Computed values

HSE06 on r2SCAN geometries run on low-density a-InGaZnO₄ (ρ = 5.53 g/cm³), Ga atom (neighbours O at 1.78, 1.86 and 1.89 Å; nearest metal In at 2.89 Å; 1.71 Å from the defect) with the most spin in its sphere at an O vacancy (charge +1; the missing O was bonded to 1 In and 2 Ga; nearest metals Ga at 1.7 Å, In at 1.8 Å, Ga at 2.5 Å, Zn at 3.4 Å and In at 3.4 Å) (remark: not checked against measurements; a learned potential made the glass; this method's Ga and In couplings were 30 to 70% too small in two measured radicals; the isotropic part lacks core polarization; this form is never the stable one in HSE06) finished: isotropic ⁶⁹Ga hyperfine coupling = 1179 MHz, principal ⁶⁹Ga hyperfine value (smallest in size) = 1116 MHz, principal ⁶⁹Ga hyperfine value (middle in size) = 1119 MHz, principal ⁶⁹Ga hyperfine value (largest in size) = 1301 MHz